DFT results

1. wurtzite AlN (P63mc), As on N's site, charge +1, spin 1/2, about C3v symmetry, nucleus: Al with 3 N at 1.85 to 1.86 Å and 1 As at 2.47 Å, 2.47 Å from the atom with the most spin: r2SCAN on HSE06 geometries e²qQ/h of ²⁷Al 17.7 MHz, net spin within the atom's Voronoi cell 0.071 electrons
2. alpha-Al2O3 (R-3c), Mg on Al's site, charge 0, spin 1/2, about C1 symmetry, nucleus: Al with 6 O at 1.83 to 2.05 Å, 2.05 Å from the atom with the most spin: DD-PBE0 on HSE06 geometries e²qQ/h of ²⁷Al 3.65 MHz, net spin within the atom's Voronoi cell -0.005 electrons